Simulation summary

At the r²SCAN on HSE06 geometries level, a complex of a substitutional aluminum impurity at the zirconium site and a substitutional tungsten impurity at the hafnium site in hafnium zirconate (#7) (polar orthorhombic phase, Hf and Zr in alternate (001) planes, charge -3, spin 1, about C1 symmetry, nucleus: W with 6 O at 2.09 to 2.26 Å and 1 Zr at 2.77 Å, part of the defect and with the most spin) shows an atomic spin population (Voronoi partitioning) of 1.523 electrons.